According to DFT (r2SCAN), Ba₂BN₂F (space group Pnma, No. 62) has a hole mass along the b-axis of 1.2 m₀, a hole eff. mass (a direction) of 1.2 m₀ and a hole effective mass along [001] of 15 m₀.
At the DFT (r2SCAN) level, SmTbO2Se (space group P3m1) shows a hole effective mass in the ab plane of 0.59 m₀ and a hole effective mass along [001] of 3.7 m₀.